Hg3Sn intermetallic (C2/m) by DFT-PBEsol -> formation energy 0.0 eV per atom
RbNiMo2O8 (P-3m1) by PBE+U -> volume 18 Å³ per atom